Calculated properties

PBEsol run on O₆Si₂Zr (space group C2/c, #15) (remark: doubtful) finished: reciprocal of the direction-averaged inverse hole effective mass = 2.696 mₑ